DFT results

According to HSE, the (110) surface of CuAlTeS [I212121] (ending in CuAlS2 over CuAlTe2, from the bulk band edges) has an E_vac − E_VBM of 5.7 eV.
According to r²SCAN, the orthorhombic PbTi2O5(010) surface [Pmmn] (O-terminated, with Ti, O and PbO beneath, from the bulk band edges) has an E_vac − E_VBM of 6.2 eV.
At the r²SCAN level, the trigonal potassium hexafluorotitanate(01-11) surface [P-3m1] (terminated by 2 F, with F beneath, from the bulk band edges) shows an E_vac − E_VBM of 9.4 eV.
According to HSE, the tetragonal Cd2SnSiAs4(001) surface [I-4] (terminated by half a layer of CdSn, with 2 As beneath, from the bulk band edges) has an E_vac − E_VBM of 4.9 eV.
According to HSE, the (130) surface of BaCoOS [Cmcm] (ending in Co over Ba, from the bulk band edges) has an E_vac − E_VBM of 4.6 eV.
At the HSE level, the tetragonal lutetium tantalate(112) surface [I4_1/a] (O-terminated, with 2 O beneath, from the bulk band edges) shows an E_vac − E_VBM of 8.7 eV.
According to r2SCAN+U, the (10-1) surface of Sr2VO(AsO4)2 [Cc] (ending in 2 O over 2 O and Sr2VOAs2, from the bulk band edges) has an E_vac − E_VBM of 5.8 eV.
At the r2SCAN+rVV10 level, the orthorhombic selenium monosulfide(010) surface [Fddd] (S-terminated, with 2 Se beneath, from the bulk band edges) shows an E_vac − E_VBM of 5.4 eV.
At the r2SCAN+rVV10 level, the tetragonal Ag2CdSiTe4(112) surface [I-42m] (Te-terminated, with Ag2CdSi beneath, from the bulk band edges) shows an E_vac − E_VBM of 5.8 eV.
According to HSE, the hexagonal AgCuGa2O4(10-10) surface [P-6m2] (AgO2-terminated, with 2 Ga beneath, from the bulk band edges) has an E_vac − E_VBM of 5.6 eV.
According to r²SCAN, the (110) surface of CuZn2GaS4 [I-42m] (ending in Zn2S2 over CuGaS2, from the bulk band edges) has an E_vac − E_VBM of 5.7 eV.
According to r²SCAN, the orthorhombic calcium peroxide(210) surface [Pna2_1] (O-terminated, with Ca beneath, from the bulk band edges) has an E_vac − E_VBM of 4.8 eV.